DFT results

1. ferroelectric o-phase (Pca21) Hf₀.₅Zr₀.₅O₂ (111) layer between two grounded N-terminated WN (0001) contacts, 6 cation planes thick, ordered alloy, NiAs-type WN strained to fit the film, abrupt single-domain model, polarization counted from cubic fluorite, at the interface that the polarization points toward: r²SCAN+rVV10 (remark: not checked against measurements; an electrode reconstructed) areal density of contacts between zirconium in the film and nitrogen in the electrode 8.8 per nm², shortest Zr(film)–N(electrode) distance 2.30 Å, avg. contact length, film Zr to electrode N 2.51 Å, areal density of contacts between zirconium in the film and tungsten in the electrode 8.8 per nm², shortest Zr(film)–W(electrode) distance 3.35 Å, avg. contact length, film Zr to electrode W 3.71 Å